Computed values

Q: What does DFT (r2SCAN) give for CuTaO3F (space group P-1) (T = 600 K)?
A: The lattice thermal conductivity is 4.1 W/(m·K), the lattice thermal conductivity κl in the absence of isotopic disorder is 4.1 W/(m·K), the lattice thermal conductivity κL for 100 nm grains is 3.2 W/(m·K), the thermal diffusivity of the lattice is 1.3 mm²/s, the heat capacity at constant volume (Cv) is 3.07 MJ/(m³ K) and the Cv-weighted anharmonic phonon linewidth as % of frequency is 3.9.

Task: estimate the r2SCAN+rVV10 result for AgAlGeTe4 (space group I-4) (T = 300 K).
Answer: lattice thermal conductivity 2.5 W/(m·K), lattice thermal conductivity κl in the absence of isotopic disorder 2.5 W/(m·K), lattice thermal conductivity κL for 100 nm grains 1.5 W/(m·K), thermal diffusivity of the lattice 1.9 mm²/s, heat capacity at constant volume (Cv) 1.28 MJ/(m³ K) and Cv-weighted anharmonic phonon linewidth as % of frequency 1.5

Task: estimate the DFT (r2SCAN) result for Ca2ScTaO6 (space group P21/c) (T = 300 K).
Answer: lattice thermal conductivity 5.0 W/(m·K), lattice thermal conductivity κl in the absence of isotopic disorder 5.0 W/(m·K), lattice thermal conductivity κL for 100 nm grains 3.6 W/(m·K), thermal diffusivity of the lattice 1.9 mm²/s, heat capacity at constant volume (Cv) 2.67 MJ/(m³ K) and Cv-weighted anharmonic phonon linewidth as % of frequency 2.2

Task: estimate the r2SCAN+rVV10 result for BaAl2Te4 (space group P4/nbm) (T = 600 K).
Answer: lattice thermal conductivity 1.0 W/(m·K), lattice thermal conductivity κl in the absence of isotopic disorder 1.0 W/(m·K), lattice thermal conductivity κL for 100 nm grains 0.82 W/(m·K), thermal diffusivity of the lattice 0.88 mm²/s, heat capacity at constant volume (Cv) 1.16 MJ/(m³ K) and Cv-weighted anharmonic phonon linewidth as % of frequency 2.6

Q: What does DFT (r2SCAN) give for B3 magnesium monosulfide (T = 600 K)?
A: The lattice thermal conductivity is 19 W/(m·K), the lattice thermal conductivity κl in the absence of isotopic disorder is 19 W/(m·K), the lattice thermal conductivity κL for 100 nm grains is 12 W/(m·K), the thermal diffusivity of the lattice is 11 mm²/s, the heat capacity at constant volume (Cv) is 1.76 MJ/(m³ K) and the Cv-weighted anharmonic phonon linewidth as % of frequency is 2.0.

Q: What does r2SCAN+U give for MgCoO2 (space group P21/m) (T = 300 K)?
A: The κL along a is 13 W/(m·K), the κL along b is 18 W/(m·K) and the LTC along the c-axis is 13 W/(m·K).

Task: estimate the DFT (r2SCAN) result for Ca2Sn3O8 (space group C2/m) (T = 600 K).
Answer: lattice thermal conductivity 5.0 W/(m·K), lattice thermal conductivity κl in the absence of isotopic disorder 5.1 W/(m·K), lattice thermal conductivity κL for 100 nm grains 3.6 W/(m·K), thermal diffusivity of the lattice 1.8 mm²/s, heat capacity at constant volume (Cv) 2.78 MJ/(m³ K) and Cv-weighted anharmonic phonon linewidth as % of frequency 2.9

Q: What does DFT (r2SCAN) give for Nd4O4Se3 (space group Amm2) (T = 300 K)?
A: The κL along a is 5.4 W/(m·K), the κL along b is 6.9 W/(m·K) and the LTC along the c-axis is 2.9 W/(m·K).

Task: estimate the DFT (r2SCAN) result for CdZnS2 (space group P-4m2) (T = 600 K).
Answer: κL along a 5.8 W/(m·K), κL along b 5.8 W/(m·K) and LTC along the c-axis 5.4 W/(m·K)

Task: estimate the DFT (r2SCAN) result for Sr3InRhO6 (space group R-3c) (T = 300 K).
Answer: κL along a 4.5 W/(m·K), κL along b 4.5 W/(m·K) and LTC along the c-axis 7.8 W/(m·K)

Task: estimate the DFT (r2SCAN) result for LaBiAl2O6 (space group Imm2) (T = 300 K).
Answer: lattice thermal conductivity 4.3 W/(m·K), lattice thermal conductivity κl in the absence of isotopic disorder 4.3 W/(m·K), lattice thermal conductivity κL for 100 nm grains 3.5 W/(m·K), thermal diffusivity of the lattice 1.5 mm²/s, heat capacity at constant volume (Cv) 2.85 MJ/(m³ K) and Cv-weighted anharmonic phonon linewidth as % of frequency 3.6

Q: What does r2SCAN+U give for MnP2O8 (space group C2/c) (T = 300 K)?
A: The κL along a is 13 W/(m·K), the κL along b is 7.8 W/(m·K) and the LTC along the c-axis is 5.8 W/(m·K).

Task: estimate the r2SCAN+U result for Zn2Ni3O8 (space group C2/m) (at 300 K).
Answer: κL along a 13 W/(m·K), κL along b 18 W/(m·K) and LTC along the c-axis 22 W/(m·K)

Task: estimate the DFT (r2SCAN) result for LaZnSbO (space group P4/nmm) (at 600 K).
Answer: lattice thermal conductivity 1.8 W/(m·K), lattice thermal conductivity κl in the absence of isotopic disorder 1.8 W/(m·K), lattice thermal conductivity κL for 100 nm grains 1.5 W/(m·K), thermal diffusivity of the lattice 0.94 mm²/s, heat capacity at constant volume (Cv) 1.89 MJ/(m³ K) and Cv-weighted anharmonic phonon linewidth as % of frequency 5.8

Task: estimate the DFT (r2SCAN) result for NaLi2Ba3H9 (space group P-3m1) (T = 300 K).
Answer: κL along a 3.7 W/(m·K), κL along b 3.7 W/(m·K) and LTC along the c-axis 3.7 W/(m·K)

Q: What does r2SCAN+U give for tetragonal magnesium manganese(III) oxide (T = 300 K)?
A: The κL along a is 24 W/(m·K), the κL along b is 24 W/(m·K) and the LTC along the c-axis is 14 W/(m·K).